Computed values

Q: What does PET-OMat-S (machine-learned potential) give for tetragonal Ba2IrO4 (I4/mmm) (+2.4% shear, axes [100] and [001]) (remark: without LO-TO splitting)?
A: The top zone-centre optical mode is 526 cm^-1.

Q: What does r2SCAN give for anticotunnite lithia (under uniaxial strain of +0.5% in the [010] direction)?
A: The distance from oxygen to the furthest atom in its first coordination sphere is 2.077 Å and the avg. transverse strain ε_T is -0.064 %.

Task: estimate the PBEsol result for rhombohedral RbK4AuBi2 (R-3m).
Answer: wavenumber of the lowest-lying optical phonon at the Brillouin zone centre (negative if imaginary) 27.03 cm^-1

Task: estimate the PBEsol result for triclinic Cs2Bi2O5 (P1) (remark: doubtful).
Answer: volume per atom 23.1 Å³/atom

Q: What does PET-OMat-S (machine-learned potential) give for orthorhombic ordered Sr0.5Ca0.5IrFeSi2 (C222) (remark: without LO-TO splitting)?
A: The top zone-centre optical mode is 432 cm^-1.

Task: estimate the PBEsol result for orthorhombic Ag2CdGeS2Se2 (Fmm2) (remark: doubtful: the gap is so narrow that the bands may be crossed or inverted).
Answer: calculated bandgap 0.03 eV

Q: What does PBEsol give for monoclinic BaHCl2 (P2/m)?
A: The elastic-constant Debye temperature T_D is 215.0 K.

Q: What does WC give for cubic Ba2SrMoO6 (Fm-3m)?
A: The volume per atom is 15.7 Å³/atom.

Task: estimate the PET-MAD-S 1.6 (machine-learned potential) result for tetragonal BeHgSn2As4 (I-42m).
Answer: volume per atom 25.1 Å³/atom

Task: estimate the PBEsol+DMFT result for orthorhombic HfTi2Fe3Al6 (Imm2).
Answer: largest long-lived d-shell local moment in the paramagnetic state 0.102 μ_B and largest instantaneous d-shell moment m_inst 1.752 μ_B

Task: estimate the HSE06 result for tetragonal NbSiAs (P4/nmm).
Answer: electronic density of states near the Fermi level (within about 0.2 eV) 0.189 states/eV per atom

Task: estimate the DD-RSH-CAM result for monoclinic ordered Sn0.75Ge0.25Se (Pm).
Answer: calculated bandgap 0.93 eV

Task: estimate the DD-RSH-CAM result for triclinic Ba2CaB2Te2Se4 (P-1).
Answer: calculated smallest direct gap 2.757 eV

Q: What does r2SCAN give for Ta2NbWRu2 (Cmmm) (+1.5% uniaxial strain along [001])?
A: The distance from ruthenium to the furthest atom in its first coordination sphere is 3.235 Å and the avg. transverse strain ε_T is -0.499 %.

Q: What does r2SCAN give for TiZr2MoN4 (P3m1) (remark: doubtful; without LO-TO splitting)?
A: The top zone-centre optical mode is 570 cm^-1.

Task: estimate the SevenNet-l3i5 (machine-learned potential) result for La2OSeF2 (R-3m).
Answer: bulk modulus B 89 GPa